Calculated properties

HSE06 on r²SCAN+rVV10 geometries gives an unsupported (112) nanosheet comprising 8 cationic layers of t-HfO₂ (P42/nmc) (indexed on a 3.6 × 3.6 × 5.2 Å cell, with 1 HF taken up on each face per 36 Å² cell) (remark: not checked against measurements; it may have no barrier to the lower form; sensitive to the arrangement of H; only metastable; the k-mesh can miss a band edge) an ionisation energy (mean of both faces) of 9.16 eV, an electron affinity (mean of both faces) of 3.17 eV and a calculated band gap (counting any surface states) of 5.99 eV.
one-shot HSE06 on r²SCAN+rVV10 orbitals and geometries predicts that a freestanding (101)-oriented ZrO₂ thin film 6 cation layers thick, cut from the ferroelectric orthorhombic Pca2_1 phase (polar axis c, with 3 H2O taken up on each face and 1 × (H⁺ taken off on the positive face and H⁺ added on the negative face) per 37 Å² cell) (remark: not checked against measurements; sensitive to the arrangement of H; the k-mesh can miss a band edge) has an ionisation energy (polarization's positive face) of 7.53 eV, an ionisation energy (polarization's negative face) of 6.28 eV, an electron affinity (polarization's positive face) of 1.97 eV, an electron affinity (polarization's negative face) of 0.73 eV and a calculated band gap (counting any surface states) of 5.55 eV.
HSE06 on r²SCAN+rVV10 geometries predicts that a free-standing (1̄11) slab of monoclinic (P21/c) Hf₀.₅Zr₀.₅O₂ with 3 cation layers (Hf and Zr in alternate planes, bare) (remark: this method missed its lab check; the k-mesh can miss a band edge) has an ionisation energy (from the bulk band edge, mean of both faces) of 7.89 eV.
HSE06 on r²SCAN+rVV10 geometries gives a free-standing (112) film of 6 cation layers cut from anatase (I41/amd) TiO2 (with 3 HF taken up on each face per 29 Å² cell) (remark: this method missed its lab check; some molecules are loosely bound and turn easily; sensitive to the arrangement of H; the k-mesh can miss a band edge) an ionisation energy (from the bulk band edge, mean of both faces) of 8.97 eV.